DFT results

Within HSEsol, orthorhombic ScSbTe (space group Pnma) is found to have a net magnetic moment of 0.00 μB per atom.
Within r²SCAN, YMg2Pd5 (space group I4/mmm) is found to have a mean ε2 of the transitions between bands from 800 to 2500 nm of 31.9, a mean absorption of a small sphere in water from 700 to 1350 nm of 7.2 μm² per μm³ and a mean absorption of a small sphere in water from 400 to 700 nm of 15.8 μm² per μm³.
Hf3ZrN2 (space group C2/m) was studied in r²SCAN, where its spread of the superconducting gap over the Fermi surface in r2SCAN equals 43 %, its coherence length without defects equals 96 nm, its London penetration depth without defects in r2SCAN equals 73 nm, its product of λ and the phonons' mean square energy in r2SCAN equals 445 meV² and its logarithmic mean energy of the phonons that couple in r2SCAN equals 18.4 meV.
orthorhombic SrO2 (space group Immm) was studied in HSE06, where its lattice thermal conductivity in its best direction at 300 K by the Boltzmann equation in HSE06 equals 6.66 W/(m K).
Within r²SCAN, monoclinic PtSO4 (space group C2/c) is found to have a volume of 14.3 Å³ per atom.
orthorhombic Zr4CuO2 (space group Cmcm) was studied in r²SCAN, where its phonon-limited resistivity at 300 K along the best direction in r2SCAN, with any correction for spin-orbit coupling equals 40.51 μΩ cm.
orthorhombic MgFeO(BO3) (space group Pnma) was studied in r²SCAN+U, where its calculated band gap equals 2.40 eV.
Within r²SCAN+rVV10, a (112) slab of tetragonal La3In4Ge (space group I4/mcm) is found to have a work function of 3.77 eV.
Within r²SCAN, the (301) surface of Fe8Ni (space group I4/mmm) is found to have a surface energy of 2.49 J/m².
rhombohedral RbKSn2O3 (space group R-3m) was studied in r²SCAN+rVV10, where its shear modulus equals 26 GPa and its Young's modulus equals 62 GPa.
Within r²SCAN+rVV10, rhombohedral MgSb2Te4 (space group R-3m) is found to have a bulk modulus of 32 GPa.
tetragonal MgMnTe2 (space group P-4m2) was studied in Boltzmann equation in r²SCAN, where its share of the lattice thermal conductivity that is tunnelling between modes at 300 K by the Boltzmann equation in r2SCAN equals 0.40 % and its mean width of the phonons, as a share of their frequency, at 300 K by the Boltzmann equation in r2SCAN equals 1.00 %.
Experimentally, Ca(Ho0.5Ta0.5)O3 (alloy, perovskite, P21/c) has a static permittivity of 28 (ceramic, microwave frequency). monoclinic Ca2HoTaO6 (space group P2_1/c) was studied in r²SCANh, where its static dielectric constant equals 30.0.
cubic Sr3V5O12 (space group Ia-3d) was studied in r²SCAN+U, where its formation energy equals -2.81 eV per atom.
Within a photodiode's simulation (drift-diffusion, with HSE06's gap and carriers and r²SCAN+rVV10's spectrum), monoclinic ZnIn2Te4 (space group P2/m) is found to have a photodiode bandwidth of 3.31 GHz, a bandwidth-efficiency product of 0.91 GHz, a saturation current density of 711.8 A/cm² and a quantum efficiency at 980 nm of 27 %.
Within Meep, on r²SCAN, hexagonal GdCdSn (space group P-62m) is found to have a wire-grid extinction ratio at 365 nm of 31.9 dB and a wire-grid transmittance at 365 nm of 67 %.